Computed values

When CsNbO13Ti3Zr2 [P-1, triclinic] is calculated with r2SCANh, the ε(0) is 14.6. When Be3V2Zn(21-30) surface [P63/mmc, hexagonal] is calculated with PBEsol, the surface formation energy is 2.94 J m-2. We ran r²SCAN on bcc Ca and found that its formation energy from the elements is 0.02 eV per atom. We ran r2SCAN+rVV10 on Mo3NaSe5Tc3Te3 [R3, rhombohedral] and found that its mass per unit volume is 6.88 g/cm^3, its energy relative to competing phases is -9 meV atom⁻¹ and its cohesion energy is 4.61 eV per atom. We ran r²SCAN on ZnRu2O4 [Fd-3m] and found that its maximum atomic magnetic moment μ_max is 0.71 μB, its J_s is 0.30 T, its modulus of the electron spin polarization P(E_F) is 100 % and its magnetic energy difference ΔE = E_other − E_FM (lowest-energy other order) is 27 meV per magnetic atom. When MoBO3 [C2/c] is calculated with HSE06, the calculated bandgap energy is 2.69 eV. When ordered NbSe0.25S0.75 [P-6m2, hexagonal] is calculated with r²SCAN, the calculated bandgap energy is 0.00 eV. We ran HSE06 on K7Ba5Cu7O12 [Cm] and found that its total magnetic moment per atom is 0.00 Bohr magnetons per atom. We ran r²SCAN on Al6Be6C3S4Se5 [P1, triclinic] and found that its formation energy from the elements is -0.81 eV per atom. We ran r2SCAN+rVV10 on K2InGaSn4 [Cc] and found that its total magnetic moment per atom is 0.00 Bohr magnetons per atom. When GaIn3Se3 [Pnnm, orthorhombic] is calculated with r²SCAN, the formation energy from the elements is -0.51 eV per atom. When wurtzite AsB is calculated with HSE06, the calculated minimum vertical gap between the valence and conduction bands is 3.00 eV, the mass per unit volume is 5.25 g/cm^3 and the energy relative to competing phases is 24 meV atom⁻¹. Experimentally, AsB (F-43m) has a smallest direct gap of 4.12 eV (298 K, ellipsometry). Experimentally, AsB (zincblende, F-43m) has a density of 5.22 g/cm³ (300 K). When tetragonal FOY(103) surface is calculated with r²SCAN, the surface formation energy is 1.04 J m-2. When AlO3Y [Pnma, orthorhombic] (temperature: 300, grain: 20) is calculated with Boltzmann equation in r2SCAN, the r2SCAN BTE lattice thermal conductivity at 300 K, averaged over x, y and z is 11.38 W/m-K, the smallest principal value of the lattice thermal conductivity tensor at 300 K from the Boltzmann transport equation with r²SCAN is 9.90 W/m-K, the lattice thermal conductivity anisotropy ratio κ_max/κ_min at 300 K (BTE, r2SCAN) is 1.27, the mean fractional phonon linewidth at T = 300 K from r²SCAN Boltzmann transport calculations is 1.53 %, the r2SCAN BTE coherent share of κ_lat at 300 K is 5.29 % and the r²SCAN κ_l,avg at T = 300 K and grain size d = 20 nm is 4.1 W/m-K. Experimentally, it has a thermal conductivity of 11 W/(m K) (orthorhombic). When Ba2SrOs3Ir3B6 [F222] is calculated with r²SCAN, the volume is 15.9 Å^3/atom. When SeTeW(0001) surface [P-3m1, trigonal] is calculated with r2SCAN+rVV10, the valence band maximum below the vacuum level is 5.47 eV.